According to HSE06, the Ti-La pair (Ti$_{\mathrm{Hf}}$–La$_{\mathrm{Hf}}$) in ordered Hf$_{0.5}$Zr$_{0.5}$O$_2$ (Pc, No. 7) (an ordered alloy, in its lowest form at each charge) (remark: the pair may not be bound; the supercell may bias an open shell's anisotropy; not checked against measurements) has a rate of change of the formation energy with equibiaxial tensile strain in (001), charge -2, Fermi level at the top of the valence band of -228 meV/% and a dE^f/dε under [100] uniaxial tension, charge state -2, E$_F$ = E$_V$ of -32 meV/%. At the r2SCAN level, the N-Al pair (N$_{\mathrm{O}}$–Al$_{\mathrm{Si}}$) in hafnon (hafnium(IV) silicate) (in its lowest form at each charge) (remark: the supercell may bias an open shell's anisotropy; not checked against measurements) shows a rate of change of the formation energy with equibiaxial tensile strain in (001), charge +3, Fermi level at the top of the valence band of -184 meV/%, a strain sensitivity of the defect formation energy under [100] uniaxial tensile stress, signed minimum over orientations (q = +3, Fermi level at VBM) of -116 meV/% and a strain coefficient of the formation energy (tension positive) for uniaxial loading along [100] with free lateral relaxation, most positive over orientations, charge +3, Fermi level at E$_V$ of -59 meV/%.